Calculated properties

[rev-vdW-DF2] Pd2AuSn4 in R-3m, neutral V_Sn (6-fold site), 28 atoms per supercell, pure elements as reference (remark: doubtful: it includes the strain energy of another functional's geometry): formation energy = 1.37 eV
[r2SCAN] Mg3V2O8 (magnesium orthovanadate) in Cmce, Ru_V, 1-in-4 replacement: net spin magnetization integrated over the cell = 1 μB, maximum site-projected spin moment = 0.500 μB
[HISS] Zr2TiSe6, neutral Ti_Zr in a sheet, cell size N_atoms = 36: calculated widest band gap in the vicinity of the Fermi level = 1.208 eV, calculated ε(lowest unoccupied) − ε(highest occupied) = 1.208 eV
[LDA] Cs2ZnS2 in Ibam, Ba_Cs, 1-in-12 replacement (remark: doubtful: the run may have ended in a false, metastable or unconverged electronic or spin state): net spin magnetization integrated over the cell = 0.001 μB, maximum site-projected spin moment = 0.000 μB
[PET-OMat-S (machine-learned potential)] NbSnS3Se in Ima2: maximum zone-centre phonon frequency ω_max of the modelled cell = 363.1 cm^-1
[optPBE-vdW] CaSc2Pd2 in P4/mbm (remark: doubtful: it includes the strain energy of another functional's geometry): formation energy from the elements = -0.67 eV per atom
[r2SCAN+rVV10] InGa2AlO6 in C2/c, (001)-oriented surface, 10.4-Å-thick slab (remark: doubtful: it includes the strain energy of another functional's geometry): surface energy per unit area = 1.70 J/m2
[r2SCAN] La3Co2Ga3 in C2/m: cell length a = 16.25 Å, lattice parameter b = 4.378 Å, lattice parameter c = 4.993 Å, D_calc = 7.062 g/cm3, mean nearest-neighbour distance = 2.640 Å, conventional unit-cell parameter β = 100.1 deg
[PBEsol] Sc3Fe8Ga in Cm, Co substituting for Fe (site 1 of 4), 1 in 24 (remark: doubtful: it relaxed to a cell whose proportions differ from the given one's by over 8%): energy of substitution = -0.15 eV
[HISS] Cd2HgTe3 in Cc, (010)-oriented surface, 6.9-Å-thick slab: calculated minimum vertical band gap = 2.229 eV
[HSE06] MgSnSi2O6 in C2/c, (001) surface, 10.3 Å film: calculated minimum vertical band gap = 3.958 eV
[LDA] chalcopyrite AGS in I-42d, Mo_Ga, 1-in-10 replacement (remark: doubtful: it includes the strain energy of another functional's geometry): energy of substitution = 2.19 eV
[rMS-RPBEl] Ge2Si3C2 in Cm: electronic density of states near the Fermi level (within about 0.4 eV) = 0.136 states/eV per atom
[HSE06] AgInSe2 (silver indium diselenide) in R-3m, C_Se, x_C = 3.85%: calculated widest band gap in the vicinity of the Fermi level = 0.440 eV, calculated ε(lowest unoccupied) − ε(highest occupied) = 0.000 eV; vs observed: undoped AgInSe2 (I-42d): band gap 1.18 eV
[HSEsol] BaCaO2 in Pnma, (010)-oriented surface, 3.7-Å-thick slab: conduction band minimum below the vacuum level = 0.78 eV
[optB88-vdW] MgRh2Al in P4/mmm, Cd_Mg, 1-in-8 replacement: electronic density of states near the Fermi level (within about 0.4 eV) = 0.317 states/eV per atom
[SOGGA] LaNiO6I in P312 (remark: doubtful): m_h* (harmonic average over directions) = 4.348 m₀
[LDA] VB3 in R-3m, (11-20)-oriented surface, 5.8-Å-thick slab: WF = 5.06 eV
[r2SCAN] Be2Hg8Se6TeS3 in C2: cell volume per atom = 26.3 Å³/atom
[HISS] Ca2Cu2Sn in C2/c, (010)-oriented surface, 5.6-Å-thick slab: WF = 2.68 eV
[PBEsol] La2AsSb in P4/mmm, (110)-oriented surface, 12.6-Å-thick slab: WF = 3.92 eV
[PBEsol] Mg4AuZn3 in R-3m: bulk modulus B = 63 GPa
[HISS+SOC] BaCu2In in R-3m, (11-20)-oriented surface, 9.0-Å-thick slab: electronic density of states near the Fermi level (within about 0.2 eV) = 0.507 states/eV per atom
[TM] BaPdAs in P-6m2, (11-20)-oriented surface, 10.8-Å-thick slab: electronic density of states near the Fermi level (within about 0.2 eV) = 0.784 states/eV per atom
[PBEsol] Ag3Cu2Al3 in P3m1, (11-20)-oriented surface, 7.1-Å-thick slab: electronic density of states near the Fermi level (within about 0.2 eV) = 0.322 states/eV per atom
[HSE06] Li3CeBi2 in P-3m1, (10-10)-oriented surface, 12.1-Å-thick slab: conduction band minimum below the vacuum level = 3.66 eV
[r2SCAN] Rh2CuAl3 in P4/mmm, (101)-oriented surface, 11.2-Å-thick slab: mean nearest-neighbour distance = 2.518 Å, film thickness t from the outermost nuclear positions = 10.21 Å, closest atom–atom distance = 2.456 Å
[PET-MAD-S 1.6 (machine-learned potential)] HfPt4Se10 in P-3m1, neutral V_Pt (site 1 of 2), 45 atoms per supercell, pure elements as reference (remark: doubtful: it includes the strain energy of another functional's geometry): formation energy = 3.68 eV
[HSE06] MgZn4S4Se in Imm2, (100)-oriented surface, 3.9-Å-thick slab: calculated VBM–CBM gap = 3.68 eV
[r2SCAN+D3(BJ)] Hf3PtS4Te4 in P2/m: electronic density of states near the Fermi level (within about 0.4 eV) = 0.254 states/eV per atom
[HISS] Y2IrNi in Fm-3m, Hf_Y, 1-in-16 replacement: electronic density of states near the Fermi level (within about 0.4 eV) = 0.409 states/eV per atom
[PBEsol] MgAg2SnS4 in P-42m, Zn_Ag, 1-in-8 replacement (remark: doubtful): calculated widest band gap in the vicinity of the Fermi level = 0.370 eV